Formula & System & Theory & Remark & Hill bulk modulus [GPa] & Hill shear modulus [GPa] \\
\hline
polar orthorhombic (Pca21) HfO2 with Al on 6.25% of the cation sites and compensating vacancies on 1.56% of the O sites & stress-free, one quasi-random Hf30Al2O63 cell & HSE & not checked against measurements & 197 & 95 \\